Calculated properties

[r2SCAN] tetragonal Pt5Sn2 [P4/mmm]: shear modulus = 65.3 GPa, Young's modulus = 176 GPa, Poisson ratio = 0.35, density = 16.4 g/cm³, hydrostatic bulk modulus = 193 GPa, universal anisotropy index = 0.50